Simulation summary

H6 K2 Li1 Rh1 (No. 225); mBEEF; ΔEf: -0.40 eV per atom
In2GaAl3Sb6 (Pm); AM05; calculated max. energy gap near EF: 0.340 eV; calculated highest occupied to lowest unoccupied eigenvalue gap: 0.340 eV